First-principles data

GGA-PBEsol run on SrCaMgSe3 in C2/c finished: shear sound speed (polycrystalline) = 2.718 km s⁻¹, Debye temperature from elastic constants = 306.5 K
PET-OMAD-S (machine-learned potential) run on Ga4PAs3 in Pm, #6 finished: G_H = 38.43 GPa, polycrystalline Young's modulus (Hill) = 96.68 GPa, ν_H = 0.258, Vickers hardness predicted by an empirical model = 5.802 GPa, longitudinal acoustic velocity (polycrystalline average) = 4.836 km s⁻¹, shear sound speed (polycrystalline) = 2.761 km s⁻¹
r²SCAN run on quartz (silicon(IV) oxide) in P3221, #154, under 3 GPa pressure finished: B_0 = 54 GPa; vs experimental value: SiO2 (α-quartz, P3121) at ambient pressure: bulk modulus 37 GPa
optB88-vdW run on K2TiBr4Cl2 in I4/mmm, #139 finished: volume per atom = 29.0 A^3/atom